Simulation summary

Al9CuMoW (P312, no. 149), neutral vacancy on the aluminum sublattice (VAl) (site 1 of 4), 36-atom cell, from the pure elements; DFT-HSE06 (remark: doubtful: it includes the strain energy of another functional's geometry); energy of formation: 2.03 eV
FNaO4SZn (C2/c, no. 15), neutral vacancy on the sodium sublattice (VNa), 32-atom cell, from the pure elements; DFT-HSE06 (remark: doubtful: it includes the strain energy of another functional's geometry); energy of formation: 6.26 eV
AuCu7Sn8 (P-3m1, no. 164), neutral vacancy on the copper sublattice (VCu) (site 2 of 4), 48-atom cell, from the pure elements; DFT-r2SCAN; energy of formation: 0.51 eV
PtAl3 (Cmcm), neutral Al vacancy (3-fold site), 32-atom cell, Al-rich; DFT-HSE06 (remark: doubtful: it includes the strain energy of another functional's geometry); energy of formation: 1.58 eV
Cd3HgMg2Te6 (P-4m2, no. 115), neutral vacancy on the tellurium sublattice (VTe) (site 2 of 3), 24-atom cell, from the pure elements; DFT-r2SCAN; energy of formation: 3.08 eV
MnP-type NiSi (Pnma, no. 62), neutral vacancy on the silicon sublattice (VSi), 32-atom cell, Si-rich; DFT (LDA) (remark: doubtful: it includes the strain energy of another functional's geometry); energy of formation: 2.55 eV
H4PtRb2 (P42/mnm, no. 136), neutral vacancy on the platinum sublattice (VPt), 56-atom cell, from the pure elements; DFT-PBEsol; energy of formation: 2.82 eV
Sr2Zn3InAl4 (P-4m2), neutral Zn vacancy (4-fold site), 30-atom cell, from the pure elements; r²SCAN+D3(BJ); energy of formation: 1.27 eV
CsH6KSi (F-43m, no. 216), neutral hydrogen interstitial (H_{i}), 72-atom cell, from the pure elements; DFT-HSE06 (remark: doubtful: it includes the strain energy of another functional's geometry); energy of formation: 1.37 eV
C8MoNbZr6 (C2/m, no. 12), neutral vacancy on the carbon sublattice (VC) (site 2 of 4), 48-atom cell, from the pure elements; DFT-r2SCAN; energy of formation: 0.97 eV
BaPdSn (P213, no. 198), neutral tin interstitial (Sn_{i}), 24-atom cell, from the pure elements; DFT-PBEsol; energy of formation: 0.92 eV
AlAuHf (P31m, no. 157), neutral vacancy on the hafnium sublattice (VHf), 27-atom cell, from the pure elements; DFT-PBEsol; energy of formation: 2.57 eV
Ca2H6LiTc (Fm-3m, no. 225), neutral interstitial oxygen atom (O_{i}), 40-atom cell, from the pure elements; DFT-r2SCAN; energy of formation: -3.37 eV
Al6As5Ga2Sb3 (Cm, no. 8), neutral vacancy on the arsenic sublattice (VAs) (site 3 of 5), 32-atom cell, from the pure elements; r²SCAN+D4; energy of formation: 4.11 eV
Pb2SnSe2Te (P3m1), neutral Se-on-Te antisite, 24-atom cell, from the pure elements; DFT-PBEsol; energy of formation: -0.26 eV
AsIn6P5 (C2, no. 5), neutral vacancy on the indium sublattice (VIn) (site 1 of 3), 36-atom cell, from the pure elements; MACE-MPA-0 (machine-learned potential); energy of formation: 2.67 eV
MgS8Sr3Y3 (R-3m, no. 166), neutral vacancy on the yttrium sublattice (VY), 30-atom cell, from the pure elements; PET-MAD-S 1.6 (machine-learned potential); energy of formation: 5.81 eV
Hf6In2Pt (P-62m, no. 189), neutral vacancy on the hafnium sublattice (VHf) (13-fold site), 27-atom cell, from the pure elements; DFT-r2SCAN; energy of formation: 2.37 eV
As7Ga8P (Pmm2, no. 25), neutral vacancy on the gallium sublattice (VGa) (site 5 of 5), 32-atom cell, from the pure elements; r²SCAN+D4 (remark: doubtful: it includes the strain energy of another functional's geometry); energy of formation: 4.20 eV
GaPt4Sn (P4/mmm, no. 123), neutral platinum-on-gallium antisite defect (PtGa), 24-atom cell, from the pure elements; SCAN+rVV10 (remark: doubtful: it includes the strain energy of another functional's geometry); energy of formation: 2.81 eV
CdPtRh2O6 (Cmmm), neutral Rh vacancy, 30-atom cell, from the pure elements; DFT-HSE06 (remark: doubtful: it includes the strain energy of another functional's geometry); energy of formation: 6.52 eV
Ga2Mg (Fd-3m, no. 227), neutral vacancy on the magnesium sublattice (VMg), 48-atom cell, Ga-rich; r²SCAN+SOC; energy of formation: 0.40 eV
MnSe (R-3m), neutral Se-on-Mn antisite (7-fold site), 24-atom cell, Se-rich; MS1 (remark: not the ground state; doubtful: it includes the strain energy of another functional's geometry); energy of formation: 1.70 eV
NbPd14Ag (P4/mmm), neutral Pd vacancy (site 3 of 5), 32-atom cell, from the pure elements; DFT (LDA) (remark: doubtful: it includes the strain energy of another functional's geometry); energy of formation: 1.96 eV
HfPd5Zn (P4/mmm, no. 123), neutral zinc-on-hafnium antisite defect (ZnHf), 28-atom cell, from the pure elements; DFT-HSE06 (remark: doubtful: it includes the strain energy of another functional's geometry); energy of formation: 2.68 eV
Mo3Ru12W (P-6m2, no. 187), neutral tungsten-on-ruthenium antisite defect (WRu) (next to 2 Mo, 8 Ru and 2 W), 48-atom cell, from the pure elements; r²SCAN-L (remark: doubtful: it includes the strain energy of another functional's geometry); energy of formation: 0.65 eV
Mg3Hf2TaN6 (C2/m), neutral Mg-on-Hf antisite, 36-atom cell, from the pure elements; r²SCAN+rVV10; energy of formation: 1.10 eV
Ag4Au3Sn2 (C2/m, no. 12), neutral tin-on-silver antisite defect (SnAg) (next to 4 Ag, 4 Au and 4 Sn), 36-atom cell, from the pure elements; DFT-r2SCAN; energy of formation: 0.56 eV
Ag5AuIn2 (Pbam, no. 55), neutral vacancy on the indium sublattice (VIn), 32-atom cell, from the pure elements; mBEEF (remark: doubtful: it includes the strain energy of another functional's geometry); energy of formation: 0.81 eV
HfNiAl (P-62m), neutral Hf vacancy, 27-atom cell, from the pure elements; PET-OMat-S (machine-learned potential); energy of formation: 3.01 eV
Ca3Ni4Si4 (I-43m), neutral Si-on-Ni antisite, 33-atom cell, from the pure elements; DFT-r2SCAN; energy of formation: 1.12 eV
In3Al5PAs7 (Pm), neutral As-on-In antisite (site 2 of 3), 32-atom cell, from the pure elements; MACE-MPA-0 (machine-learned potential); energy of formation: 1.32 eV